MgGaO(BO3) (space group Pnma) (temperature: 900, bands: hse06, doping: 19) was studied in Boltzmann transport at a constant relaxation time (r2SCAN's bands fitted to HSE06's, with spin-orbit coupling), where its n-type Seebeck coefficient S (10¹⁹ cm⁻³, 900 K, CRTA) equals -331 μV K⁻¹, its m*<sub>cond</sub> (10¹⁹ electrons/cm³, 900 K) equals 0.45 m_e, its Fermi surface complexity factor at an electron concentration of 10¹⁹ cm⁻³ and 900 K equals 0.9, its maximum n-type power factor at 900 K (τ = 10 fs) equals 13.8 μW/(cm K²), its (S²σ)_max for electron doping along the highest-PF axis (CRTA, τ = 10 fs, T = 900 K) equals 17.7 μW/(cm K²) and its n-type power factor anisotropy at 900 K (best-axis peak over worst-axis value at the same doping) equals 1.5. B-Nb<sub>2</sub>O<sub>5</sub> was studied in DD-r2SCANH with spin-orbit coupling, where its minimum direct energy gap less the fundamental gap with the dielectric-dependent hybrid DD-r²SCANH equals 0.15 eV. tetragonal Sc<sub>4</sub>P<sub>3</sub>S (space group I4/mmm) was studied in r²SCAN, where its calculated band gap equals 0.00 eV. C12H5N18 (space group P-1) was studied in r2SCAN+rVV10 (remark: the magnetic order is undecided), where its magnetization M equals 0.03 Bohr magnetons per atom. Within HSE06, monoclinic Al<sub>2</sub>Te<sub>3</sub> (space group Cc) is found to have a calculated minimum direct energy gap of 2.24 eV. Experimentally, Al2Te3 (wurtzite, P63mc) has an optical gap of 2.2 eV (300 K). Within r2SCAN+rVV10 with independent particles and HSE06's gap, where absorption reaches 1 per μm, orthorhombic In<sub>2</sub>O<sub>3</sub> (space group Pnma) (remark: by direct transitions alone, 0.33 eV above the indirect gap) is found to have an optical absorption edge taken at α = 1 μm⁻¹ of 2.04 eV. Within r²SCAN, cubic Ga<sub>3</sub>Y (space group Pm-3m) is found to have a theoretical density of 6.45 g cm⁻³, an E<sub>hull</sub> (compound itself excluded from the hull) of 53 meV/atom, a cohesive energy of the solid of 3.70 eV/atom and a Fermi-level density of states of 0.43 per eV per atom. orthorhombic BeCdTe<sub>2</sub> (space group Pna2<sub>1</sub>) was studied in HSE06, where its calculated minimum direct energy gap equals 2.73 eV.